InGaZnO4 in a low-density amorphous state at 5.24 g/cm³, Zn atom (bonded to 4 O; 3.97 Å from the defect) at an O vacancy (charge 0; the missing O was bonded to 2 Ga and 1 Zn; nearest metals Ga at 1.5 Å, Ga at 1.6 Å, Zn at 1.9 Å, Zn at 3.1 Å and Ga at 3.7 Å) by HSE06 on r²SCAN geometries (remark: such values missed their lab check; a learned potential made the glass) => ⁶⁷Zn quadrupolar coupling constant C_Q 15.9 MHz